{"formula": "freestanding HfO₂ membrane with (101) faces and 8 cation layers, derived from the polar oIII polymorph (Pca2_1)", "case": "polar axis c, with 1 HF taken up on each face per 36 Å² cell", "xc": "PBEsol on r2SCAN+rVV10 geometries", "remark": "not checked against measurements; includes the effect of the field from its faces' net charge", "surface excess energy per unit area relative to the parent crystal and gaseous HF at 0 K, averaged over both sides [J/m²]": 0.726, "E_rel w.r.t. monoclinic P21/c bulk and HF(g) at 0 K [meV per cation]": 266.2, "E_ads per HF on the clean slab (negative if exothermic) [eV]": -2.825}
{"formula": "freestanding ZrO₂ membrane with (001) faces and 6 cation layers, derived from the polar oIII polymorph (Pca2_1)", "case": "polar axis c, at +1.5% biaxial strain, bare, faces named by its polarization as cut", "xc": "one-shot HSE06 on r2SCAN+rVV10 orbitals and geometries", "remark": "not checked against measurements; the film left that phase as it relaxed, and what it became depends on the search", "slab excess energy over the equally strained bulk, divided by the combined area of both faces [J/m²]": 1.336, "total energy minus that of the strain-free bulk P21/c structure [meV per cation]": 468.8}